compound  symmetry  system  expt.  method  computed smallest direct gap [eV]
ThTlTe2Br  P21/m  (010) surface, 4.4 Å film  -  PBEsol  1.861
AlBN2  Pc  -  -  BLYP  3.438
MgSnPAs  No. 9  (010) slab, slab thickness = 4.2 Å  -  GW (G0W0 from PBEsol)  2.831
FrCdI₃  No. 12  (001) slab, slab thickness = 12.2 Å  -  HISS+SOC  4.149
RbPS₃  No. 71  (110) slab, slab thickness = 16.1 Å  -  PBEsol  1.761
PbO2  -  (010) film, about 15 Å thick  -  HSE12+SOC  1.435
scheelite-type LuVO4  I41/a  -  LuVO4 (I41/amd): band gap 3.8 eV (single crystal)  HSE06  4.331
Ge3AsP2  C2/m  -  -  HSE06+D3(BJ)  1.312